DFT results

hybrid DFT (HSE06) run on LaOsSi3 (I4mm) finished: formation enthalpy = -0.71 eV atom⁻¹
DFT (PBEsol) run on TaMn4Ru (F-43m), -1% biaxial strain in the (111) plane finished: lowest zone-center optical phonon frequency (negative if imaginary) = 114.5 cm-1
DFT (r2SCAN) run on InAlSb2 (P3m1) (remark: without LO-TO splitting) finished: top zone-centre optical mode = 309 cm-1
DSH+SOC run on PbLaAuSeTe2 (Cmcm) finished: calculated energy band gap = 0.98 eV
PET-OMAD-S (machine-learned potential) run on In5N4As (I-4m2) finished: lowest zone-center optical phonon frequency (negative if imaginary) = 44.86 cm-1
r2SCAN+rVV10 run on WPt3S8 (P-3m1) finished: DOS near EF (about ±0.4 eV) = 0.131 states/eV per atom
TASK run on ordered InTe0.5Se0.5 (Cm), +1% uniaxial strain along [010] finished: calculated lowest direct bandgap = 1.738 eV
DD-RSH-CAM run on ordered Na0.5Li0.5AlSe2 (I-4) finished: calculated lowest direct bandgap = 4.692 eV
PET-OMAD-S (machine-learned potential) run on CdPbP2 (I-42d) (remark: without LO-TO splitting) finished: top zone-centre optical mode = 298 cm-1
SOGGA run on MgHg2Te3 (I-4m2) finished: atomic volume = 33.8 Å^3/atom
r2SCAN+D3(BJ) run on YSi2TaO8 (I-4m2) finished: static dielectric constant κ = 12.1
DFT (r2SCAN) run on ordered In2.5Ga0.5AsBi2 (C2) finished: formation enthalpy = -0.15 eV atom⁻¹
hybrid DFT (HSE06) run on ordered Zn0.5Cd0.25Hg0.25S0.75Se0.25 (Pm), +2.4% biaxial strain in the (001) plane, other dimensions held (remark: without LO-TO splitting) finished: top zone-centre optical mode = 288 cm-1
GAM run on SrNi2Ge (P63/mmc) finished: DOS near EF (about ±0.2 eV) = 0.699 states/eV per atom
HLE17 run on B2NP (Pmn21) finished: electron effective mass = 0.55 m₀
DFT (r2SCAN) run on Pt2NiPdSi2 (P-4m2) finished: DOS near EF (about ±0.4 eV) = 0.171 states/eV per atom, maximum zone-centre phonon frequency ω_max of the modelled cell = 462.5 cm-1, mixing enthalpy with respect to P4/nmm PtNiSi and P4/nmm PtPdSi = 21.18 meV atom⁻¹
PET-MAD-S 1.6+D3(BJ) (machine-learned potential) run on Cs2SrH4 (I4/mmm) finished: compression modulus = 15 GPa
DFT (r2SCAN) run on Ru3P2 (P-3m1) finished: DOS near EF (about ±0.2 eV) = 0.466 states/eV per atom
DFT (r2SCAN) run on Cu2SiS2Se (Imm2) finished: formation enthalpy = -0.50 eV atom⁻¹
PET-OMat-S (machine-learned potential) run on K2Pt3Se4 (Fmmm) finished: lowest zone-center optical phonon frequency (negative if imaginary) = 49.95 cm-1
hybrid DFT (HSE06) run on MgSnAsSb (R3m) finished: calculated energy band gap = 0.63 eV
DFT (r2SCAN) run on SnGe9Si2 (P3m1) finished: formation enthalpy = 0.06 eV atom⁻¹
GW (G₀W₀@r2SCAN) run on Ba4BiAsO8 (Cmmm), on the lattice of Ba4BiSbO8 finished: calculated energy band gap = 2.80 eV
hybrid DFT (HSE06) run on Ta4FeCo (I422), +4.5% shear strain between [110] and [001] finished: calculated energy band gap = 0.00 eV
DFT (r2SCAN) run on VMo2CrO6 (R3), at 6 GPa finished: DOS near EF (about ±0.2 eV) = 0.426 states/eV per atom
vdW-DF3-opt2 run on Cu2SiSe3 (Cmc2_1) finished: atomic volume = 20.8 Å^3/atom
DFT (r2SCAN) run on ZrNbMo4 (P-3m1) finished: calculated energy band gap = 0.00 eV
DFT-LDA run on Ag5Al (P4/mmm), +1.5% uniaxial strain along [100] finished: DOS near EF (about ±0.2 eV) = 0.279 states/eV per atom, E(ε) − E(0) = 0.474 meV atom⁻¹, uniaxial stress (tension positive) = 0.334 GPa
DFT (PBEsol) run on ordered SnS0.2Se0.4Te0.4 (R-3m) (remark: without LO-TO splitting) finished: top zone-centre optical mode = 195 cm-1
DFT (r2SCAN) run on Ti2FeCoAl8 (I4/mmm) finished: formation enthalpy = -0.31 eV atom⁻¹
DFT-LDA run on IrAg7 (Fm-3m) finished: lowest zone-center optical phonon frequency (negative if imaginary) = 87.62 cm-1
DFT (r2SCAN) run on Cs2SCl4IBr (I4mm) finished: density = 3.602 g/cm3, mean distance to the closest neighbouring atom = 2.711 Å, unit-cell edge length a = 7.773 Å, lattice parameter c = 9.867 Å, mean distance d_avg of the 12 nearest atoms from the Cs site = 3.774 Å